Calculated properties

| compound | symmetry | functional | remark | harmonic average of the effective mass of holes over crystal directions [m_e] |
|---|---|---|---|---|
| monoclinic potassium hexabromohafnate | C2/m | HSE06 | doubtful | 1.527 |
| Li2Ga2SeS3 | C2 | TASK | - | 0.696 |
| tetragonal PbCs2Br3I | I4mm | PBEsol | - | 0.292 |
| monoclinic CdLiCsO2 | C2/m | PBEsol | doubtful | 2.077 |